When Sc₅P₄O [I4, tetragonal] is calculated with r²SCAN, the nearest neighbours (Sc–O) is 2.04 Å and the nearest neighbours (Sc–P) is 2.59 Å.
We ran r2SCAN+rVV10 on NaAg₂SeCl₈ [P2/m, monoclinic] and found that its nearest neighbours (Se–Cl) is 2.40 Å, its nearest neighbours (Ag–Cl) is 2.50 Å and its nearest neighbours (Na–Cl) is 2.66 Å.
We ran r2SCAN+U on vergasovaite (Cu₃MoO₅(SO₄)) and found that its nearest neighbours (S–O) is 1.47 Å, its nearest neighbours (Mo–O) is 1.74 Å and its nearest neighbours (Cu–O) is 1.91 Å.
When BaScAu2Sb2 [P-3m1] is calculated with r2SCAN+rVV10, the nearest neighbours (Au–Sb) is 2.73 Å, the nearest neighbours (Sc–Au) is 2.99 Å and the nearest neighbours (Ba–Sb) is 3.49 Å.
When Zr₂TiFe₄As₄ [Pm, monoclinic] is calculated with r²SCAN, the nearest neighbours (Fe–As) is 2.42 Å, the nearest neighbours (Ti–As) is 2.54 Å and the nearest neighbours (Zr–As) is 2.74 Å.
We ran r²SCAN on Sc2MgInN [P4/mmm] and found that its nearest neighbours (Mg–N) is 2.17 Å, its nearest neighbours (Sc–N) is 2.23 Å and its nearest neighbours (Sc–In) is 3.11 Å.
When LaHSe [P63/mmc] is calculated with r²SCAN, the nearest neighbours (La–H) is 2.38 Å and the nearest neighbours (La–Se) is 3.12 Å.
When C₁₆H₁₀F₄I₂N₆O₂ [P1̄, triclinic] is calculated with r2SCAN+rVV10, the nearest neighbours (C–I) is 2.09 Å.
We ran r²SCAN on Sr₂TbCu₂GaO₇ [Ima2, orthorhombic] and found that its nearest neighbours (Ga–O) is 1.83 Å, its nearest neighbours (Cu–O) is 1.92 Å, its nearest neighbours (Tb–O) is 2.38 Å and its nearest neighbours (Sr–O) is 2.46 Å.
We ran r²SCAN on Sc₄Si₃ [I4̄3d, cubic] and found that its nearest neighbours (Sc–Si) is 2.71 Å.
When C19H3Cl9N2S2 [P-1] is calculated with r2SCAN+rVV10, the nearest neighbours (C–H) is 1.09 Å, the nearest neighbours (C–N) is 1.30 Å, the nearest neighbours (C–C) is 1.38 Å, the nearest neighbours (C–Cl) is 1.71 Å and the nearest neighbours (C–S) is 1.73 Å.
When L12 MgPt₃ is calculated with r²SCAN, the nearest neighbours (Mg–Pt) is 2.78 Å.